At the PET-MAD-S 1.6 (machine-learned potential) level, ScInN₂ (P4/mmm, no. 123) shows a ΔE relative to the P2/m configuration of 18.15 meV atom⁻¹.
According to r²SCAN+SOC, ZrPtS₄ (P2/c, no. 13) (remark: doubtful: it includes the strain energy of another functional's geometry) has a ΔE relative to the P2/m configuration of -13.78 meV atom⁻¹.
According to PBE, W₃Mo (P1̄, no. 2) (remark: doubtful: it includes the strain energy of another functional's geometry) has a ΔE relative to the P2/m configuration of -1.151 meV atom⁻¹.
At the r²SCAN+rVV10 level, Sn₂S₃Se (Cm, no. 8) (atomic ordering with Cm symmetry) (remark: doubtful: it includes the strain energy of another functional's geometry) shows a ΔE relative to the P2/m configuration of 0.114 meV atom⁻¹.